First-principles data

Sn2SrTe3 [Pmc2_1], Sn-site In (In(Sn)) (6-fold site), 1 of 8 replaced by N12 (remark: doubtful: it includes the strain energy of another functional's geometry) -> substitution energy 0.26 eV
Au4HfMg3 [P4/mmm], Mg-site Li (Li(Mg)) (site 1 of 2), 1 of 12 replaced by DFT-HSE06 -> substitution energy 0.20 eV
perovskite NiKF3, Ni-site Al (Al(Ni)), 1 of 6 replaced by DFT-PBEsol -> substitution energy -5.33 eV
Sc4Y3N7 [R-3m], Y-site Zr (Zr(Y)) (site 1 of 2), 1 of 9 replaced by r²SCAN+D3(BJ) -> substitution energy -0.75 eV
D019 InTi3, Ti-site Ge (Ge(Ti)), 1 of 18 replaced by DFT-r2SCAN -> substitution energy -0.24 eV
Au6MgBa2Si [R-3m], Au-site Pd (Pd(Au)), 1 of 18 replaced by DFT-PBEsol -> substitution energy -0.17 eV
Ruddlesden–Popper V2Sr3O7, O-site Br (Br(O)) (site 2 of 3), 1 of 28 replaced by r²SCAN+D3(BJ) (remark: doubtful: the cells may be in different spin or electronic states, so their differences needn't come from the stated change) -> substitution energy 2.39 eV
Rb7Au5O2 [Immm], F substituting for O, 1 in 4 by DFT-HSE06 (remark: doubtful: it includes the strain energy of another functional's geometry) -> substitution energy -1.35 eV
AlRu2Nb [Fm-3m], Nb-site Pb (Pb(Nb)), 1 of 8 replaced by DFT-HSE06 -> substitution energy 3.38 eV
2H-AlCuO2 [P6_3/mmc], O-site S (S(O)), 1 of 16 replaced by DFT-PBEsol -> substitution energy 4.70 eV
SiC [P3m1], Si-site Zn (Zn(Si)) (site 4 of 5), 1 of 20 replaced by DFT-PBEsol -> substitution energy 4.31 eV
1T-NbS2, Nb-site Ni (Ni(Nb)), 1 of 9 replaced by MACE-MPA-0 (machine-learned potential) (remark: doubtful: it includes the strain energy of another functional's geometry) -> substitution energy 3.01 eV